DFT results

| Crystal | Case | Method | Remark | Net Ir growth per cycle (100 °C) [atoms/nm²] |
|---|---|---|---|---|
| plasma-free ALD of Ir metal on Ir(111) with IrCl(CO)₃ and cyclohexa-1,3-diene | doses: 10 Pa for 2 s then 100 Pa for 10 s, with 5 s purges, chd: 1,3-cyclohexadiene | a mean-field microkinetic model on RPBE//rev-vdW-DF2 (worse than guessing on published processes) | this model missed its lab check; the model has no sink for the precursor's carbon, so any that stays limits growth; no growth of Ir; that may be false, as this functional puts deposition too far uphill | 0.00 |